Task: estimate the optB88-vdW//rev-vdW-DF2 result for the reaction NO* → N* + O* on Si-terminated TaSi2(10-12) (remark: the same calculation in rev-vdW-DF2 missed its lab check; the surface itself rearranges).
Answer: Ea from the adsorbed reactant 0.29 eV

Task: estimate the r2SCAN+rVV10 result for one Ga atom on free-standing monolayer 1T-PtSe2 with one Se vacancy in the upper face (where it lands from above).
Answer: net Bader charge of Ga 0.86 e, Hirshfeld moment on Ga 0.06 Bohr magnetons, total spin moment of the cell 1 Bohr magnetons and minimum Ga–Pt separation 2.36 Å